crystal	system	functional	remark	reaction energy (electronic) [eV]	free energy change of the reaction at 200 °C, 1 bar of each gas [eV]	free energy change of the reaction at 300 °C, 1 bar of each gas [eV]	free energy change of the reaction at 400 °C, 1 bar of each gas [eV]
reaction Ru(C6H6)(chd)(g) + 2 H2(g) → Ru(s) + C6H6(g) + 3 C2H4(g)	chd: 1,3-cyclohexadiene	optB88-vdW//rev-vdW-DF2	this method missed its lab check, putting depositions too far uphill	-0.51	-1.51	-1.76	-2.00
reaction MoO2(acac)2(g) + 1/2 N2O(g) → Mo(s) + 7/2 CH3CHO(g) + 3 CO(g) + 1/2 N2(g)	acac: acetylacetonate	r2SCAN+rVV10//rev-vdW-DF2	this method missed its lab check, putting depositions too far uphill	6.04	1.17	0.26	-0.64